Calculated properties

Task: estimate the LDA result for CaSr$_{3}$Pd (space group Fmm2).
Answer: calculated band gap 0.00 eV

Q: What does r2SCAN give for Ho2CN2O2 (space group P-3m1)?
A: The largest spin moment on one atom is 3.927 μB.

Q: What does PET-OMat-S (machine-learned potential) give for MnFe$_{2}$Ni (space group P-6m2)?
A: The energy of formation is 0.03 eV per atom.

Task: estimate the rMS-RPBEl result for fluorine incorporated on the oxygen sublattice (FO) (2-fold site) in GdSeO$_{3}$Cl (space group Pnma) (sublattice concentration 1/12).
Answer: net spin moment of the cell 29 μB and largest spin moment on one atom 6.818 μB

Task: estimate the r2SCAN result for Al$_{6}$P$_{2}$As$_{3}$Sb (space group Pmm2).
Answer: bulk modulus 76 GPa

Task: estimate the r2SCAN result for a neutral manganese vacancy (VMn) in K$_{3}$Mn$_{2}$O$_{8}$ (space group R-3m) (calculated in a cell of 26 atoms).
Answer: density of states within about 0.4 eV of the Fermi level 0.384 states/eV per atom, spin polarisation near the Fermi level 47.40 %, net spin moment of the cell 6.999 μB and largest spin moment on one atom 1.515 μB

Task: estimate the r2SCAN result for a neutral Ga interstitial in Sr5InGa5 (space group P-6m2) (33-atom cell, from the pure elements) (remark: doubtful: it includes the strain energy of another functional's geometry).
Answer: defect formation energy 1.05 eV

Q: What does r2SCAN give for I substituting for Se in Cs4KCuO2Se (space group P4/mmm) (1 in 4)?
A: The substitution energy is 0.42 eV.

Q: What does r²SCAN+SOC give for the (110) surface of Li2PtAl (space group F-43m) (10.6 Å film)?
A: The surface energy is 1.12 J/m².

Task: estimate the PBEsol result for neutral antisite sulfur on the selenium sublattice (SSe) in Ba$_{3}$SSe$_{2}$ (space group P-3m1) (24-atom supercell, elemental reference states).
Answer: defect formation energy -0.14 eV

Q: What does PET-OMAD-S (machine-learned potential) give for HfRhAl (space group Pnma)?
A: The lowest optical phonon at the zone centre (negative if imaginary) is 60.66 cm⁻¹.

Q: What does PBE0 give for antiperovskite Sr3SnO (space group Pm-3m)?
A: The calculated band gap is 0.85 eV.

Q: What does MGGAC give for RbO$_{4}$Br (space group Pnma) (remark: doubtful)?
A: The hole mass (harmonic mean over directions) is 6.715 m_e.

Task: estimate the PBEsol result for Fe$_{2}$Co$_{3}$Sb$_{4}$ (space group Cm).
Answer: net moment 0.45 μB per atom

Q: What does r2SCAN give for the (100) surface of HfNb2Sn (space group P21/m) (12.7 Å film)?
A: The surface energy is 2.19 J/m².

Task: estimate the PBEsol result for the MnRhP(0 0 1) surface (space group Pnma) (slab thickness = 7.0 Å).
Answer: calculated band gap 0.00 eV